According to PBEsol ΔSCF on r²SCAN+rVV10 geometries, a C atom (bonded to 3 H and Ga) of intact adsorbed GaMe3 on AlN(0001), with three F for every four top Al atoms (coverage 1.00 per nm²) (remark: not checked against measurements; the slab has an unscreened polarization field; at best metastable, as a reacted form is lower; a bond of the surface opens) has a core-level C 1s binding-energy shift (relative to C bonded to 3 H and Ga in gaseous GaMe3) of -0.02 eV. According to r²SCAN with a full core hole, an O atom (neighbours Zn at 1.91 Å (which has 4 O), Zn at 1.93 Å (4 O), Zn at 1.98 Å (4 O), Zn at 1.99 Å (4 O)) in non-crystalline In-Zn oxide of metal composition In:Zn = 1:3 (sample 7, generated by quenching, no defect introduced, smeared by 1 eV, energy axis anchored to the peak position measured for ZnO) (remark: such values missed their lab check; a learned potential made the glass) has an onset of the O K-edge absorption (where the cross-section reaches 0.25 Mb) of 532.47 eV, a centroid of the O K-edge absorption (over 528 to 548 eV) of 538.78 eV, a peak energy of the O K-edge absorption (1st of 3 peaks) of 535.4 eV, a peak energy of the O K-edge absorption (2nd of 3 peaks) of 538.0 eV and a peak energy of the O K-edge absorption (3rd of 3 peaks) of 545.3 eV. According to ωB97X-D3(BJ), gas-phase ligand exchange between Ta(CH3O)5 and SiH2Cl2 to form Ta(CH3O)4Cl and SiH2ClOCH3 has a reaction entropy at 298 K and 1 bar of 3.2 J/(mol K) and a zero-point contribution to the reaction enthalpy of 3.1 kJ/mol. According to r²SCAN-D4/SMD//B3LYP-D4, the aqueous reaction of HF2⁻ and NH4⁺ with Si(NHSiH3)(OH)2-NHSiH3 (a model cluster for Si3N4) that breaks the Si–N bond (3 additional explicit water molecules, 1 M preassociated etchant, associative pathway) (remark: this method missed its lab check) has a Gibbs energy of the reactant complex relative to the separated reactants (25 °C) of 9.4 kJ/mol, a Gibbs energy of the first transition state relative to the separated reactants (Si-F forms, 25 °C) of 41.0 kJ/mol, a Gibbs energy of the first intermediate relative to the separated reactants (adduct, 25 °C) of 26.9 kJ/mol, a Gibbs energy of the second transition state relative to the separated reactants (H transfer, 25 °C) of 29.3 kJ/mol, a Gibbs energy of the second intermediate relative to the separated reactants (adduct, 25 °C) of -5.6 kJ/mol and a Gibbs energy of the third transition state relative to the separated reactants (Si-N breaks, 25 °C) of 1.8 kJ/mol. At the r2SCAN level, an O atom (bonded to 2 In and 1 Zn at 1.96 to 2.14 Å) in non-crystalline In-Zn oxide of metal composition In:Zn = 1:2 (non-defective cell, melt-quench realization 4) (remark: such values missed their lab check; a learned potential made the glass) shows a quadrupole coupling C_Q of ¹⁷O of 5.29 MHz and a field-gradient asymmetry η of 0.45. According to RPBE//rev-vdW-DF2, the reaction Rh(EtCp)(cod)* → Rh(cyclo[CCH2CH2CHCHCH2CH2CH])(EtCp)* + H* on Rh(211) precovered with 7.3 CO per nm² (1.78 nm² cell, cod: 1,5-cyclooctadiene) has an energy of the transition state relative to the gas-phase reactant of 2.66 eV and an energy of the transition state less that on the clean surface, both relative to the gas of 1.74 eV. At the HSE06 on r²SCAN geometries level, BAs (F-43m) with a substitutional oxygen concentration of 1.1×10²¹ cm⁻³ (3.12% of the arsenic sublattice) (ordered neutral dopants, lattice constants fixed at pristine r2SCAN values, dopant site symmetry mm2, SOC neglected) (remark: not checked against measurements; another form is close in energy, and other methods may prefer it) shows a shift of the valence band edge on doping (aligned at the host's cores) of -0.086 eV, a spectral weight kept by the valence band edge of 72 %, a share of the valence band edge on O of 2.4 % and a spin splitting of the valence band edge (minority minus majority) of -0.032 eV. At the r²SCAN+rVV10 level, the etch step (*Si)2(*SiI)SiI + Cl(g) → (*Si)2SiICl + *SiI• (Cl• breaking the Si-Si dimer bond) on I-terminated Si(100)-(2×1), one I per dimer atom (1.18 nm² slab cell) (remark: includes the strain of a crowded layer; without the halogen atom's spin-orbit coupling) shows a zero-point correction to the adsorption energy before reaction of 0.02 eV.